According to HSE06, a Na atom occupying a Ca lattice site (Na_Ca) in cubic CaSrGe in F-43m (1 in 8) has a computed gap between filled and empty levels of 0.000 eV and a largest spin moment on one atom of 0.083 μB.
According to PBE0-1/3, trigonal Al4InBAs6 in P3m1 has a computed gap between filled and empty levels of 1.447 eV.
At the DD-r²SCANH level, a neutral O vacancy (site 3 of 4) in Cs2Li2TiO4 in P-1 (36-atom cell) shows a computed gap between filled and empty levels of 3.413 eV.
At the r2SCAN level, a Fe atom occupying an In lattice site (Fe_In) (site 3 of 4) in triclinic In4NP2As in P1 (1 in 16) (remark: doubtful: the moment doesn't fit the electron count, so bands are partly filled on this k-mesh) shows a computed gap between filled and empty levels of 0.000 eV.